{"formula": "tin lead telluride SnPbTe2", "sg": "P4/mmm, tetragonal", "xc": "PBEsol", "remark": "doubtful: the cell and its end members may not have kept one structure", "enthalpy of mixing ΔH_mix from the Fm-3m end members SnTe and PbTe [meV per atom]": 6.980}